DFT results

When intermetallic ZrTaGa [P4/nmm, #129] is calculated with LDA, the mean atomic volume is 18.1 Å3/atom.
When the zinc titanium oxide ZnTiO<sub>3</sub> [P-1, #2] is calculated with HISS, the calculated direct band gap is 6.019 eV. As measured, ZnTiO3 (R-3) has a band gap of 3.1 eV.
When the yttrium scandium nitride Y<sub>5</sub>ScN<sub>6</sub> [C2/m, #12] is calculated with AM05 (remark: doubtful: the gap is so narrow that the bands may be crossed or inverted), the calculated band gap is 0.08 eV.
We ran TM on Mg5 S4 Te1 [I-4m2, #119] and found that its effective mass of electrons is 0.31 m0.
We ran HSE06 on the calcium zinc selenide CaZn<sub>3</sub>Se<sub>4</sub> [Pm, #6] and found that its calculated direct band gap is 2.359 eV.
We ran GFN1-xTB (tight binding) on Pd7Cu [Fm-3m] and found that its mean atomic volume is 15.5 Å3/atom.
When intermetallic MoRh<sub>2</sub> [P6<sub>3</sub>/mmc, #194] is calculated with r2SCAN, the density of states N(E) averaged over approximately E<sub>F</sub> ± 0.2 eV is 0.969 states/eV per atom, the Drude ħω_p (rms average over x, y and z) is 3.822 eV, the unscreened plasma energy in the basal plane is 3.882 eV, the c-axis unscreened plasma energy is 3.697 eV, the directionally averaged resistivity–mean free path product is 11.27 10⁻¹⁶ Ω m² and the in-plane ρλ product is 10.58 10⁻¹⁶ Ω m².
We ran HSEsol on AgAl4 [R-3m] (+2% uniaxial strain along [11-20], other dimensions held) and found that its density of states N(E) averaged over approximately E<sub>F</sub> ± 0.2 eV is 0.270 states/eV per atom, its strain energy is 3.838 meV atom⁻¹ and its stress along the uniaxial loading direction (positive for tension) is 3.492 GPa.